First-principles data

crystal; symmetry; theory; result
VFe4Rh; F-43m, #216; r²SCAN; net magnetization 1.5 μB/atom
Ca2MgAu4Si3; P-4m2, #115; r²SCAN; "reflectance at 450 nm 45 %; reflectance at 550 nm 49 %; reflectance at 633 nm 50 %; reflectance at 650 nm 51 %"
C17H38N4O3; P1, #1; r2SCAN+rVV10; "shortest H–O bond length 0.98 angstrom; shortest H–N bond length 1.02 angstrom; shortest C–H bond length 1.09 angstrom; shortest C–N bond length 1.45 angstrom"
Sr2Ir3ZnGe4; P-4m2, #115; r²SCAN; "Ge 4p orbital occupancy per atom 3.1; centroid of the occupied Ge 4p PDOS (EF = 0) -3.57 eV"
CeGdH2Cl4; P-6m2; r2SCAN+rVV10; largest magnetic moment from the spin density integrated over an atomic sphere 6.86 μ_B
Tl4As2O7; P-3m1, #164; r²SCAN; "distance to the convex hull 16 meV per atom; cohesive energy of the solid 3.81 eV per atom; crystal density 7.63 g/cc; ΔEf with SOC -1.144 eV per atom"
BaSnF6 (barium hexafluorostannate); R-3, #148; r²SCAN; "average atomic basin volume of barium from Bader analysis 23.2 Å^3; average atomic basin volume of tin from Bader analysis 9.2 Å^3; average atomic basin volume of fluorine from Bader analysis 14.1 Å^3"
PdVF6; P-1, #2; r2SCAN+U; "vanadium electric field gradient (Vzz) 9.68 ×10²¹ V/m²; ηQ(V) 0.64; magnitude of the V quadrupole coupling constant 12.2 MHz; V NQR frequency ν_NQR (highest line) 2.49 MHz"